First-principles data

formula; space group; functional; average QTAIM atomic volume of Ti [Å³]; average QTAIM atomic volume of Al [Å³]; average QTAIM atomic volume of C [Å³]
Al4C6Ti3; R-3m, no. 166; r2SCAN meta-GGA; 8.2; 4.1; 16.6